HfZr2TiO8 (hafnium zirconium titanium oxide) (space group P-4m2, tetragonal) was studied in r2SCAN, where its atomic volume equals 10.9 A^3/atom.
Within LDA, Ca3SbVO7 (space group I4mm, tetragonal) is found to have a near-Fermi-level density of states (DOS, window half-width ≈ 0.4 eV) of 0.250 states/eV per atom, a spin polarisation of the electronic states near the Fermi level of 73.34 % and a maximum spin magnetic moment on a single atom of 1.544 μ_B.
Within LDA, MgZnCl4 (magnesium zinc chloride) (space group C2/m, monoclinic) (remark: doubtful: it includes the strain energy of another functional's geometry) is found to have a formation enthalpy of -1.67 eV/atom.
GeSi3C3Sn (space group Pm) (-2.4% biaxial strain in the (010) plane) was studied in rSCAN, where its calculated band-gap energy equals 0.00 eV.